Computed values

compound; space group; system; method; remark; result
In8Te2Se3S3; Cm; sheet, 1 layer; rVV10; -; hole mass (harmonic mean over directions) 0.260 m_e
LuBiO4; P2/c; -; HLE16; doubtful; hole mass (harmonic mean over directions) 2.257 m_e
Lu₂CCl₂; R-3m; 2D sheet, 2 layers; rev-vdW-DF2; -; hole mass (harmonic mean over directions) 0.744 m_e
K₃ScH₂F₄; C2/m; -; DFT-PBEsol; doubtful; hole mass (harmonic mean over directions) 1.896 m_e
Cs2NiPdC4N4Br2; I4/mmm; -; optPBE-vdW; -; "hole mass (harmonic mean over directions) 0.962 m_e; largest spin moment on one atom 1.463 μB; energy of mixing from CsNiC2N2Br and CsPdC2N2Br in the I4/mmm structure -22.11 meV/atom"
CsPb₂F₅; I4/mmm; -; r2SCAN+rVV10; -; hole mass (harmonic mean over directions) 0.913 m_e
Cu₂C₂N₂SeS; Pm; -; DFT-r2SCAN; -; "hole mass (harmonic mean over directions) 0.613 m_e; energy of mixing from CuCNS and CuCNSe in the R3m structure 1.476 meV/atom"
CdHgZn₂Te₂Se₂; Pm; -; DFT-PBEsol; doubtful: the gap is so narrow that the bands may be inverted; hole mass (harmonic mean over directions) 0.087 m_e
BaPdSe₂; Cmcm; -; DFT-r2SCAN; doubtful; hole mass (harmonic mean over directions) 1.361 m_e
MgHg₂Te₃; Imm2; -; DFT-r2SCAN; -; hole mass (harmonic mean over directions) 0.159 m_e
tripotassium hydrogen diselenate; C2/m; -; vdW-DF-cx; -; hole mass (harmonic mean over directions) 2.717 m_e
HfSnGe₂O₈; Cmmm; -; r2SCAN+rVV10; -; hole mass (harmonic mean over directions) 1.541 m_e